Calculated properties

Compound & Space group & Case & observed & Method & Result \\
\hline
H$_{6}$In$_{5}$O$_{12}$Sn & P1, triclinic & - & - & r²SCAN & cell volume per atom 10.2 Å3/atom \\
ordered Ga$_{0.25}$Al$_{0.75}$As & P6$_{3}$mc, hexagonal & - & - & r2SCAN+rVV10 & density ρ 4.12 g/cm^3; decomposition energy ΔE$_{d}$ (compound minus competing phases) 3 meV atom⁻¹; cohesive energy per atom 3.88 eV/atom \\
Nb2V4O9 & P-1 & - & - & r2SCAN+U & bulk modulus B 181 GPa \\
Re$_{2}$Ta$_{2}$V & I4mm, tetragonal & (1 0 5) slab & - & r²SCAN & specific surface energy 3.27 J m-2 \\
LiAg3Sc4S8 & R-3m & - & - & r2SCAN+rVV10 & E$_{f}$ -1.56 eV/atom \\
Bi$_{3}$O$_{13}$PbSi$_{3}$Y & P6$_{3}$, hexagonal & temperature: 300 & - & HSE06 & lattice contribution to the thermal conductivity at 300 K, maximum over all directions (Boltzmann transport, HSE06) 1.03 W m-1 K-1; κ$_{L}$,avg (300 K, isotopically pure, BTE, HSE06) 1.03 W m-1 K-1; 4ph share of the total scattering rate of heat-carrying phonons at 300 K (HSE06 phonon BTE) 17.2 %; κ-weighted median phonon MFP (HSE06, BTE, 300 K) 12.8 nm; κ$_{L}$ along a at 300 K (HSE06, BTE) 1.03 W m-1 K-1; κ$_{ph}$,b (300 K, HSE06 BTE) 1.03 W m-1 K-1 \\
TiV2O6 & P42/m & gap: HSE06, wavelength: 248, period: 100, width: 30, height: 150 & - & r2SCAN+U with the gap of HSE06, with independent particles & index of refraction of the film at 248 nm 3.14; extinction coefficient κ of the film at a wavelength of 248 nm 1.19 \\
In3AlGeSiAs4 & Cm & - & - & r2SCAN+rVV10 & modulus of rigidity (G) 36 GPa; elastic modulus 92 GPa \\
BeLiN$_{7}$Sc$_{2}$Ti$_{4}$ & R3m, rhombohedral & - & - & r²SCAN & density ρ 4.65 g/cm^3; decomposition energy ΔE$_{d}$ (compound minus competing phases) 70 meV atom⁻¹; cohesive energy per atom 6.13 eV/atom; density of states at the Fermi level 0.29 per eV per atom \\
BCa$_{2}$Pt$_{6}$ & Fm$\bar{3}$m, cubic & - & - & r²SCAN & E$_{f}$ -0.81 eV/atom \\
Br$_{2}$Hg & Pa$\bar{3}$, cubic & - & Br2Hg (Cmc21): cohesive energy = 109.1 kcal/mol (298 K); Br2Hg (rhombic, Cmc21): density = 6.05 g/cm³ & r2SCAN+rVV10 & density ρ 7.22 g/cm^3; cohesive energy per atom 1.68 eV/atom \\
Cd$_{2}$Hg & P6$_{3}$/mmc, hexagonal & (11$\bar{2}$2) slab & - & r2SCAN+rVV10 & E$_{vac}$ − E$_{F}$ 4.19 eV \\
CrB-type GeY & Cmcm, orthorhombic & spin-orbit: if heavy & - & r²SCAN & 300 K resistivity of 8-nm-wide square nanowires from r2SCAN, corrected for spin-orbit interaction where applicable 20.3 micro-ohm cm \\
BeTe$_{2}$Zn & R3m, rhombohedral & - & - & r²SCAN & calculated E$_{g}$ 2.20 eV \\
RuSeTe & P2$_{1}$3, cubic & (1 0 0) slab & - & r2SCAN+rVV10 & ionisation energy 5.13 eV \\
Zn2SnS2Cl4 & P-4m2 & gap: HSE06, wavelength: 299, thickness: 500 & - & an independent-particle absorption spectrum (r2SCAN+rVV10, shifted to HSE06's gap) & calculated optical absorption edge minus bandgap 0.26 eV; refractive index at a wavelength of 299 nm 2.33; birefringence at a wavelength of 299 nm 0.215 \\